Calculated properties

Calculations on a LaNiGeN(1 0 0) slab (No. 129) (d_slab = 7.6 Å) with PBEsol yield a calculated energy gap of 0.00 eV.

Calculations on KSnH (No. 40) with HSE06 yield a calculated energy gap of 0.96 eV.

With LDA, we obtain for scheelite lutetium phosphate a calculated energy gap of 5.68 eV. Experiment gives LuPO4 (I41/amd) a band gap of 8.27 eV (approximate).

With HSE06, we obtain for the (11-20) surface of PtCu2Al2 (P3m1) (8.1 Å film) a calculated energy gap of 0.00 eV.

With AM05, we obtain for Hf2ZrTiIr8Zn4 (Imm2) a calculated energy gap of 0.00 eV.

Calculations on an YPt2Cu(1 0 0) slab (No. 139) (d_slab = 4.1 Å) with HSE06 yield a calculated energy gap of 0.00 eV.

Calculations on the (11-20) surface of FrKCl2 (R-3m) (4.7 Å film) with HSE12s+SOC yield a calculated energy gap of 5.59 eV.

With HISS+SOC, we obtain for the (010) surface of WRuCu2Al6 (Amm2) (8.5 Å film) a calculated energy gap of 0.00 eV.

With evGW0@r2SCAN, we obtain for ordered HgGe0.5Si0.5P2 (No. 82) a calculated energy gap of 1.50 eV.

With HSE06, we obtain for a Sr3Al2Si2(0 1 0) slab (No. 71) (d_slab = 11.9 Å) a calculated energy gap of 0.00 eV.

Calculations on ordered In0.25Al0.25Ga0.5P0.75As0.25 (No. 6) with HSE12 yield a calculated energy gap of 2.10 eV.

Calculations on Y7LuC3N (No. 160) with HSE06 yield a calculated energy gap of 0.00 eV.

With HSE06, we obtain for Ag2NiAu (Cmmm) a calculated energy gap of 0.00 eV.

Calculations on TaGaOBr3Cl (No. 1) with M05 yield a calculated energy gap of 3.23 eV.

Calculations on a Cs2PbCl2At2(1 0 0) slab (No. 139) (d_slab = 5.7 Å) with r2SCAN yield a calculated energy gap of 3.34 eV.

Calculations on Ti3CuZn2CdSi2 (No. 38) with SG4 yield a calculated energy gap of 0.00 eV.